DFT results

At the r2SCAN meta-GGA level, Ag incorporated on the Ti sublattice in rhombohedral barium titanium oxide [R3m] shows a Q_Bader(Ag), q = +1 of 1.49 e, a Q_Bader(Ag), q = 0 of 1.37 e, a Q_Bader(Ag), q = -1 of 1.24 e, a Q_Bader(Ag), q = -2 of 1.03 e and a Q_Bader(Ag), q = -3 of 0.70 e.